Calculated properties

We ran optB88-vdW on CaLa2Ir [R3m] (at 6 GPa) (remark: without LO-TO splitting) and found that its top optical phonon is 167 cm-1.
When TaAu [P4/mmm] (on the lattice of TaPt) is calculated with LDA (remark: without LO-TO splitting), the top optical phonon is 188 cm-1.
We ran HSE06 on TaNb [Fd-3m] (remark: without LO-TO splitting) and found that its top optical phonon is 205 cm-1.
When CaCu2S2 [P-3m1] is calculated with PBEsol (remark: without LO-TO splitting), the top optical phonon is 311 cm-1.
When RbCdP [P4/nmm] is calculated with PBEsol (remark: without LO-TO splitting), the top optical phonon is 248 cm-1.
We ran PET-OMat-S (machine-learned potential) on spinel nickel orthogermanate (+1% biaxial strain in the (001) plane) (remark: without LO-TO splitting) and found that its top optical phonon is 696 cm-1.
When NiRh2Ga3 [P4/mmm] is calculated with PET-OMat-S (machine-learned potential) (remark: without LO-TO splitting), the top optical phonon is 215 cm-1.
In the lab, SiC (R3m) shows a highest zone-centre phonon of 965 cm⁻¹ (15R, Raman). When 15R-carborundum is calculated with non-SCC DFTB (tight binding) (remark: without LO-TO splitting), the top optical phonon is 802 cm-1.
When CaAuNiGe2 [I-4m2] is calculated with HSE06 (remark: without LO-TO splitting), the top optical phonon is 228 cm-1.
When MgCu2HfTe4 [I-42m] (-3% biaxial strain in the (001) plane) is calculated with r²SCAN+D3(BJ) (remark: without LO-TO splitting), the top optical phonon is 271 cm-1.
We ran r²SCAN on L12 Fe3Ga (+2% biaxial strain in the (001) plane) (remark: without LO-TO splitting) and found that its top optical phonon is 310 cm-1.
When TaFeAuAl [F-43m] is calculated with PBEsol (remark: not the ground state; without LO-TO splitting), the top optical phonon is 252 cm-1.
When CuCl3 [C2/m] is calculated with rVV10 (remark: not the ground state; without LO-TO splitting), the top optical phonon is 267 cm-1.
We ran PET-OMat-S (machine-learned potential) on BaCa2Br6 [P-31m] (+2.4% uniaxial strain along [0001], other dimensions held) (remark: without LO-TO splitting) and found that its top optical phonon is 194 cm-1.
When InGaAl2P4 [P-42m] (+0.8% uniaxial strain along [001]) is calculated with PBEsol (remark: without LO-TO splitting), the top optical phonon is 423 cm-1.
When L12 HfPt3 (-1.5% biaxial strain in the (001) plane) is calculated with r²SCAN (remark: without LO-TO splitting), the top optical phonon is 175 cm-1.
When Ga4Al2BSb7 [R3m] is calculated with PET-OMAD-S (machine-learned potential) (remark: without LO-TO splitting), the top optical phonon is 537 cm-1.
We ran PBEsol on BaTiMnBi2O [Pmmm] (remark: doubtful: it relaxed to a cell whose proportions differ from the given one's by over 8%; without LO-TO splitting) and found that its top optical phonon is 460 cm-1.
We ran HSE12s+SOC on LiNi2Si [Fm-3m] (remark: without LO-TO splitting) and found that its top optical phonon is 518 cm-1.
We ran HSE06 on BaPbW2O8 [I-4m2] (remark: without LO-TO splitting) and found that its top optical phonon is 985 cm-1.
We ran PBEsol on Zr6AuSn [Pm-3] (remark: without LO-TO splitting) and found that its top optical phonon is 254 cm-1.
When Hf3SnO8 [P-43m] is calculated with PBEsol (remark: without LO-TO splitting), the top optical phonon is 709 cm-1.
We ran r²SCAN on Li5NBr2 [Immm] (+1.12% shear strain between [010] and [100]) (remark: without LO-TO splitting) and found that its top optical phonon is 654 cm-1.
In experiments on unstrained Sn (β-Sn, I41/amd), the highest zone-centre phonon is 132.5 cm⁻¹ (Γ5 mode, neutron scattering). When beta-elemental tin (-3.6% uniaxial strain along [100], other dimensions held) is calculated with PBEsol (remark: without LO-TO splitting), the top optical phonon is 150 cm-1.
When Sr2TaNO3 [Cmcm] (-3.6% biaxial strain in the (010) plane, other dimensions held) is calculated with r²SCAN (remark: without LO-TO splitting), the top optical phonon is 1068 cm-1.
We ran r²SCAN on CaZnP [C2/m] (+3% uniaxial strain along [010]) (remark: without LO-TO splitting) and found that its top optical phonon is 285 cm-1.
We ran r²SCAN+D3(BJ) on HfTiSe2Te2 [P2/m] (-1% uniaxial strain along [010]) (remark: without LO-TO splitting) and found that its top optical phonon is 255 cm-1.
When Ti6Ga2C [P4/mmm] (-1% uniaxial strain along [001]) is calculated with r²SCAN (remark: without LO-TO splitting), the top optical phonon is 696 cm-1.
We ran PBEsol on CaIrGaAl [R3m] (remark: without LO-TO splitting) and found that its top optical phonon is 363 cm-1.
We ran PBEsol on ZrGeSb [P4/nmm] (+2% uniaxial strain along [001], other dimensions held) (remark: without LO-TO splitting) and found that its top optical phonon is 209 cm-1.
When Al3B2As5 [Imm2] (+1.5% biaxial strain in the (100) plane) is calculated with r²SCAN (remark: without LO-TO splitting), the top optical phonon is 583 cm-1.
When GeSn9 [R3m] (+3% biaxial strain in the (0001) plane) is calculated with r²SCAN (remark: without LO-TO splitting), the top optical phonon is 206 cm-1.